Computed values

Q: What does r2SCAN+rVV10 give for CaCrCl6 (R-3)?
A: The DOS near EF (about ±0.2 eV) is 0.521 states/eV per atom, the spin polarisation of the electronic states near the Fermi level is 98.74 % and the maximum spin magnetic moment on a single atom is 2.414 μB.